{"formula": "wurtzite ZnS(21-30) surface", "sg": "#186", "xc": "r²SCAN", "surface energy [J/m2]": 0.51}